DFT results

LaF3 (0001) surface, ligand transfer F* + B(NMe2)3 → NMe2* + BF(NMe2)2, which hands NMe2 to a top La atom (originally bonded to 9 F), surface unit cell of 1.33 nm²
functional: r²SCAN+rVV10
remark: not checked against measurements; other bonds change too
ΔE_r from isolated reactants to desorbed products: 1.18 eV
reaction energy from the separated reactants to the adsorbed products, before desorption: 0.69 eV
E_des of the gaseous product: 0.49 eV

the reaction Rh(Cp)* + O* → Rh(cyclo[CCHCHCHCH])* + OH* on Rh(100)
functional: r²SCAN+rVV10//rev-vdW-DF2
remark: this method puts whole depositions too far uphill; an adsorbate's ring lies on the surface, and has nearly left its metal
reaction energy relative to isolated adsorbed species, without coadsorbate interactions: -0.28 eV

(0001) surface of fluorinated α-Al2O3, 15.3 F atoms/nm², ligand transfer F* + Ga(NMe2)3 → NMe2* + GaF(NMe2)2, which hands NMe2 to a top Al atom (originally bonded to 3 O and 3 F), surface unit cell of 1.37 nm²
functional: HSE06-D3(BJ)//r²SCAN+rVV10
remark: not checked against measurements; a surface atom is also pulled from its site; the product has a lower form
ΔE_r from isolated reactants to desorbed products: 2.68 eV

amorphous SiOₓ with x = 1.5 (modelled as Si44O66), reaction Si-O + H2 → Si-H + H-O of one molecule with one Si-O bond, lowest found in a search over such bonds
functional: rev-vdW-DF2 on r²SCAN+rVV10 geometries
remark: the same calculation in r2SCAN+rVV10 missed its lab check on reaction energies; the glass is a bond-switching model
E(product) − E(empty glass) − E(free molecule): 0.62 eV